Compound; Symmetry; Theory; Density of states within about 0.4 eV of the Fermi level [states/eV per atom]; Spin polarisation near the Fermi level [%]; Largest spin moment on one atom [μB]
Co3Fe3Ni4; P3m1; GGA-PBEsol; 1.133; -37.87; 2.362